amorphous InGaZnO₄ with a low mass density of 5.24 g cm⁻³, In atom (bonded to 5 O at 2.05 to 2.29 Å), defect-free, melt-quenched sample 2 | LAK on r2SCAN geometries (remark: such values missed their lab check, which had only other elements; a learned potential made the glass) | nuclear quadrupole interaction constant C_Q(¹¹⁵In) -186 MHz
gaseous MoOF⁺, triplet, cation of: fluorooxomolybdenum | ωB97X-D3(BJ) | Hirshfeld atomic charge of Mo 1.36 e | Hirshfeld atomic charge of O -0.17 e | Hirshfeld atomic charge of F -0.19 e | Hirshfeld atomic spin population of molybdenum 1.99 | Hirshfeld atomic spin population of oxygen -0.07 | Hirshfeld atomic spin population of fluorine 0.08
an isolated pair of neutral Ar and Br atoms, lowest electronic state found, spin-unrestricted | scalar-relativistic r2SCAN | N_α − N_β at R = 0.5 Å 3 | N_α − N_β at R = 0.6 Å 3 | N_α − N_β at R = 0.7 Å 3 | N_α − N_β at R = 0.8 Å 1 | N_α − N_β at R = 0.9 Å 1 | N_α − N_β at R = 1 Å 1
the gas-phase dissociative ionization e⁻ + n-C5H12 → nBu⁺ (rearranged) + CH3 + 2 e⁻, parent molecule: pentane | PBE0-D3(BJ)//ωB97X-D3(BJ) | thermochemical onset at 0 K 10.71 eV